DFT results

## Cd4OSe2S (space group Pc)
B1WC results
remark: doubtful: it includes the strain energy of another functional's geometry
alloy formation enthalpy from the Pmn21 parent compounds Cd$_4$OS$_3$ and Cd$_4$OSe$_3$: -0.396 meV per atom

## Cd8O2Se5S (space group P1)
BEEF-vdW results
alloy formation enthalpy from the Pmn21 parent compounds Cd$_4$OS$_3$ and Cd$_4$OSe$_3$: 0.942 meV per atom